DFT results

Formula; Case; Theory; Remark; Result
a-SiO2 with 4.1 OH/nm²; "reaction O-H* + O-Fe(C5H5)* → (O)2Fe* + CpH (later ligand exchange; following O-H* + FeCp2 → O-Fe(C5H5)* + CpH; the grafted Fe is bonded to one O and one OH of the surface), 1.45 nm² cell"; transition-state theory on ωB97M-V//r²SCAN+rVV10; "r2SCAN+rVV10 missed its lab check on barriers; a spin crossing wasn't calculated; a structure isn't fully relaxed; its electronic state is in doubt; may be largely strain; one patch of a glass that a learned potential made; the path was followed in a higher electronic state"; "lg(k/s⁻¹) at 100 °C -13.4; lg(k/s⁻¹) at 200 °C -8.0; lg(k/s⁻¹) at 300 °C -4.5; lg(k/s⁻¹) at 400 °C -2.0"
β-Si3N4(0001) slab capped with 6.0 NH2/nm² and 6.0 NH/nm²; etch step (*N)2(*NH)SiH + HF(g) → (*N)2SiHF···*NH2 (HF adding across the Si-N back bond (to *NH)), 1.50 nm² cell; transition-state theory on r²SCAN+rVV10; "this method missed its lab check on barriers; a higher saddle may lie on the way"; "log10(k/s⁻¹) for barrier crossing from the adsorbed state at 25 °C -8.7; log10(k/s⁻¹) for barrier crossing from the adsorbed state at 250 °C 0.5"
H-covered Ge(110) surface, apart from the reacting sites; "reaction GeH3* → GeH* + H2(g) (elimination from an adsorbed fragment; the group's H leaves with one of its own H atoms) at two bonded surface atoms (Ge-GeH3 and Ge-H), 1.36 nm² cell"; transition-state theory on ωB97M-V//r²SCAN+rVV10; "not checked against measurements; a higher saddle may lie on the way; a lower path may exist; the surface rearranged as it relaxed"; "lg(k/s⁻¹) at 300 °C -2.4; lg(k/s⁻¹) at 400 °C -0.1; lg(k/s⁻¹) at 500 °C 1.7"